The 193Ir Mössbauer spectrum of Cs2IrF6 in P-3m1 was studied in r2SCAN, where its Ir IS vs. Ir metal equals -1.62 mm/s.
The 193Ir Mössbauer spectrum of CoIrAsO6 in P-31c was studied in r2SCAN, where its Ir IS vs. Ir metal equals -0.16 mm/s.
The 193Ir nuclear gamma resonance (NGR) spectrum of Ba2CdIrO6 in Fm-3m was studied in r2SCAN, where its Ir IS vs. Ir metal equals 0.87 mm/s.
The 193Ir nuclear gamma resonance (NGR) spectrum of MnRh4Ir in Cmmm was studied in r2SCAN, where its Ir IS vs. Ir metal equals 0.79 mm/s.
Within r2SCAN+rVV10, the 193Ir nuclear gamma resonance (NGR) spectrum of Sr6NiIr in C2/m is found to have an Ir IS vs. Ir metal of 2.78 mm/s.
Within r2SCAN, the 193Ir Mössbauer spectrum of Sc4IrSb in P21/m is found to have an Ir IS vs. Ir metal of 2.31 mm/s.
Within r2SCAN, the 193Ir nuclear gamma resonance (NGR) spectrum of Rb2MnIr3O12 in R-3m is found to have an Ir IS vs. Ir metal of 0.65 mm/s.
The 193Ir nuclear gamma resonance (NGR) spectrum of Cs2KIrCl6 in Fm-3m was studied in r2SCAN+rVV10, where its Ir IS vs. Ir metal equals -2.03 mm/s and its iridium quadrupole splitting Δ equals 0.00 mm/s.
The 193Ir nuclear gamma resonance (NGR) spectrum of CaZrNbIr2 in I-4m2 was studied in r2SCAN, where its Ir IS vs. Ir metal equals 2.84 mm/s.
The 193Ir nuclear gamma resonance (NGR) spectrum of KIrZnH6 in P312 was studied in r2SCAN, where its Ir IS vs. Ir metal equals 0.17 mm/s.
The 193Ir nuclear gamma resonance (NGR) spectrum of Zr3NiIr2Zn2Al in Amm2 was studied in r2SCAN, where its Ir IS vs. Ir metal equals 2.07 mm/s.
Within r2SCAN, the 193Ir nuclear gamma resonance (NGR) spectrum of V2IrPd in P4/mmm is found to have an Ir IS vs. Ir metal of 1.44 mm/s.
Within r2SCAN, the 193Ir nuclear gamma resonance (NGR) spectrum of Ca2IrIn3 in P6_3/mmc is found to have an Ir IS vs. Ir metal of -0.67 mm/s.
The 193Ir nuclear gamma resonance (NGR) spectrum of Sc5IrPd4 in P4/mmm was studied in r2SCAN, where its Ir IS vs. Ir metal equals 1.37 mm/s.
Within r2SCAN, the 193Ir nuclear gamma resonance (NGR) spectrum of Ca8Ir2Zn in Cm is found to have an Ir IS vs. Ir metal of 2.29 mm/s.
Within r2SCAN, the 193Ir Mössbauer spectrum of Ca2Mg3Ir in P63/mmc is found to have an Ir IS vs. Ir metal of 0.47 mm/s.
Within r2SCAN+rVV10, the 193Ir nuclear gamma resonance (NGR) spectrum of IrTe6Cl3 in R-3c is found to have an Ir IS vs. Ir metal of -0.90 mm/s.
Within r2SCAN, the 193Ir nuclear gamma resonance (NGR) spectrum of CeIr2B2C in I4/mmm is found to have an Ir IS vs. Ir metal of 0.61 mm/s.
Within r2SCAN, the 193Ir nuclear gamma resonance (NGR) spectrum of IrZn2 in P4/mmm is found to have an Ir IS vs. Ir metal of -0.15 mm/s.
Within r2SCAN, the 193Ir nuclear gamma resonance (NGR) spectrum of LaMn2Ir3 in P6/mmm is found to have an Ir IS vs. Ir metal of 1.18 mm/s.
The 193Ir nuclear gamma resonance (NGR) spectrum of VCrIrAl in F-43m was studied in r2SCAN, where its Ir IS vs. Ir metal equals 0.91 mm/s and its iridium quadrupole splitting Δ equals 0.00 mm/s.
The 193Ir nuclear gamma resonance (NGR) spectrum of NbWIr2 in P4/mmm was studied in r2SCAN, where its Ir IS vs. Ir metal equals 0.93 mm/s.
Within r2SCAN, the 193Ir nuclear gamma resonance (NGR) spectrum of AgIrO4 in P-1 is found to have an Ir IS vs. Ir metal of 0.78 mm/s.
Within r2SCAN, the 193Ir nuclear gamma resonance (NGR) spectrum of BaIrO2 in Cmcm is found to have an Ir IS vs. Ir metal of -0.36 mm/s.
The 193Ir Mössbauer spectrum of Ca2Co2Rh2IrB4 in Fmmm was studied in r2SCAN, where its Ir IS vs. Ir metal equals 0.91 mm/s.
The 193Ir Mössbauer spectrum of Ru4IrGa5 in P4/mmm was studied in r2SCAN, where its Ir IS vs. Ir metal equals -1.16 mm/s.
The 193Ir nuclear gamma resonance (NGR) spectrum of Hf2Co2Ir2ZnAl in P-4m2 was studied in r2SCAN, where its Ir IS vs. Ir metal equals 1.07 mm/s.
Within r2SCAN, the 193Ir nuclear gamma resonance (NGR) spectrum of Ag2IrF6 in P4_2/mnm is found to have an Ir IS vs. Ir metal of -1.77 mm/s.
Within r2SCAN+rVV10, the 193Ir nuclear gamma resonance (NGR) spectrum of Y8IrS3 in P6_3mc is found to have an Ir IS vs. Ir metal of 3.74 mm/s.
The 193Ir nuclear gamma resonance (NGR) spectrum of Y2NiIr in Fm-3m was studied in r2SCAN, where its Ir IS vs. Ir metal equals 2.16 mm/s and its iridium quadrupole splitting Δ equals 0.00 mm/s.
Within r2SCAN, the 193Ir nuclear gamma resonance (NGR) spectrum of Ba8Sr6Ir in R-3 is found to have an Ir IS vs. Ir metal of 3.21 mm/s.
Within r2SCAN, the 193Ir nuclear gamma resonance (NGR) spectrum of Hf2ZrCoIr2Al3 in Amm2 is found to have an Ir IS vs. Ir metal of 1.68 mm/s.